DFT results

formula & space group & system & functional & remark & binding energy to the dislocation (positive = attractive) at a Fermi level 0.59 eV above the VBM [eV] & binding energy to the dislocation (positive = attractive) at a Fermi level 2.27 eV above the VBM [eV] \\
\hline
silicon carbide & P6$_3$mc, #186 & V_C at the Si core of the vacancy-type Frank partial, 4H polytype, Burgers vector 1/4[0001], line along ⟨11-20⟩, fault plane (0001), lowest core structure found, one defect per 12.3 Å of line & HSE06 on r2SCAN geometries & the same calculation in r2SCAN missed its lab check in Si; may include the metastable core's own relaxation & 1.80 & 2.94 \\